Computed values

At the PBE0-D3(BJ)/SMD//B3LYP-D4 with 12 explicit outer waters level, the deprotonation of [Cu(C$_2$H$_3$O$_2$)(H$_2$O)] to [Cu(C$_2$H$_3$O$_2$)(OH)]⁻ and H⁺ in aqueous solution (ligand, in any protonation state: acetate) (remark: the same calculation in ωB97M-V/SMD missed its lab check; the method's mean absolute error on like measurements is 2.2 log units) shows a pKa at 25 °C of 5.8.